monoclinic Ca<sub>3</sub>Au<sub>2</sub>Sb<sub>2</sub> in C2/m by r²SCAN+rVV10 → ρλ along the worst axis 80.1 ×10⁻¹⁶ Ω m²
tetragonal ScMg<sub>4</sub>Ag in P4/mmm by r2SCAN meta-GGA → ρλ along the worst axis 22.2 ×10⁻¹⁶ Ω m²